Crystal	Space group	Case	Method	Remark	Result	observed
Ta3Mo5	I4/mmm	(100) surface, 9.0 Å film	DFT (r2SCAN)	-	mean density of states in a window of roughly ±0.2 eV centred on E_F 0.733 states/eV per atom	-
Y4SeS2	R-3m	-	PET-OMAD-S (machine-learned potential)	-	formation energy -1.77 eV per atom	-
zirconium titanium niobium nitride (Zr2Ti3NbN6)	Pmm2	neutral nitrogen-site vacancy (V(N)) (site 2 of 6), 48-atom simulation cell, with respect to the elemental phases	DFT (PBEsol)	-	formation enthalpy 2.33 eV	-
niobium chromium aluminum carbide (Nb3CrAl2C2)	P3m1	neutral aluminum-site vacancy (V(Al)) (12-fold site), 32-atom simulation cell, with respect to the elemental phases	DFT (PBEsol)	-	formation enthalpy 3.43 eV	-
cesium iridium palladium oxide (Cs2IrPdO6)	P-3m1	neutral cesium-site vacancy (V(Cs)), periodic cell with 30 atoms	hybrid DFT (HSE06)	not the ground state	computed max. energy gap near E_F 1.453 eV; net spin magnetization integrated over the cell 8 μB; largest atomic spin magnetic moment 1.239 μB	-
Sr3YZn4	P4/mmm	neutral Zn vacancy (5-fold site), 32-atom cell, from the pure elements	DFT (r2SCAN)	-	formation enthalpy 1.17 eV	-
Ru-Co-Al compound Ru3Co2Al5	P2/m	-	DFT (r2SCAN)	-	lattice parameter along the a axis 6.528 angstrom; b 2.944 angstrom; cell parameter along the c axis 6.529 angstrom; density 7.358 g cm⁻³; average nearest-neighbor distance ⟨d_NN⟩ 2.505 angstrom; interaxial angle β in the conventional cell 90.01 deg	-
Rh2LaB2N	I4/mmm	chlorine incorporated on the nitrogen sublattice (Cl(N)), 1/5 substitution	SevenNet-l3i5 (machine-learned potential)	-	ΔE_sub 1.12 eV	-
Y6PSe3S2	C2/m	-	PET-OMat-S (machine-learned potential)	-	formation energy -1.89 eV per atom	-
VSiSb(100) slab	P4/nmm	3.5-Å-thick slab	HSE12s	-	largest atomic spin magnetic moment 2.201 μB	-
Sc4TiIr5	P4/mmm	(110) surface, 4.4 Å film	DFT (PBEsol)	-	vacuum work function 4.02 eV	-
TaHf2SSe5	-	neutral antisite sulfur on the selenium sublattice (S(Se)) (site 2 of 5) in a sheet, periodic cell with 27 atoms	BEEF-vdW	doubtful	vacuum work function 5.12 eV	-
zirconium vanadium bismuth carbide (Zr6V5BiC2)	Cm	closely spaced dopants	TM	doubtful: it includes the strain energy of another functional's geometry	energy of the pair relative to the two isolated defects 0.140 eV	-
Sn2Ge2S3Se5	Pm	nanosheet, 3 ML	PBEsol+D3(BJ)	doubtful	valence band maximum below the vacuum level 6.07 eV	-
Cu3La3Mg3As2P4	Cm	-	PBE0	-	computed electronic band gap 1.66 eV	-
niobium vanadium oxide (NbVO5)	C2/m	titanium incorporated on the niobium sublattice (Ti(Nb)), 1/6 substitution	HSE06+D3(BJ)	doubtful	computed max. energy gap near E_F 2.216 eV	-
hafnium niobium iridium oxide (HfNb2IrO8)	Cmmm	neutral antisite hafnium on the niobium sublattice (Hf(Nb)), 24-atom simulation cell, with respect to the elemental phases	optB88-vdW	doubtful: it includes the strain energy of another functional's geometry	formation enthalpy -2.28 eV	-
scandium nickel germanide (Sc2Ni3Ge2)	Cm	-	DFT (PBEsol)	-	mean density of states in a window of roughly ±0.4 eV centred on E_F 0.643 states/eV per atom	-
niobium copper silicide (Nb5Cu4Si4)	I4/m	germanium incorporated on the silicon sublattice (Ge(Si)), 1/12 substitution	hybrid DFT (HSE06)	-	ΔE_sub 0.48 eV	-
Sc-Hf-Pt-In compound ScHfPt4In2	P-6m2	-	hybrid DFT (HSE06)	-	mean density of states in a window of roughly ±0.4 eV centred on E_F 0.435 states/eV per atom	-
GdAl3C3	P63/mmc	-	DFT (r2SCAN)	-	mean density of states in a window of roughly ±0.4 eV centred on E_F 0.043 states/eV per atom; spin polarisation near the Fermi level 68.28 %; largest atomic spin magnetic moment 6.991 μB	-
lithium fluoride (LiF)	I4/mmm	-1.6% biaxial strain in the (001) plane	r2SCAN+D4	-	computed max. energy gap near E_F 10.62 eV; computed gap between the highest occupied and lowest unoccupied levels 10.62 eV	unstrained LiF (rock salt, Fm-3m): band gap 13.7 eV (mostly low-temperature values)
tungsten chromium nitride (W5CrN6)	P3m1	neutral antisite tungsten on the chromium sublattice (W(Cr)), periodic cell with 48 atoms	HISS	-	net spin magnetization integrated over the cell 9.222 μB; largest atomic spin magnetic moment 2.101 μB	-
Ti-Rh-Cu compound Ti2Rh3Cu	-	film, in (10-10) orientation,, thickness ≈ 7 Å, indexed as {211} in the underlying cubic cell, Au substituted for the outermost Cu	hybrid DFT (HSE06)	-	computed electronic band gap 0.00 eV	-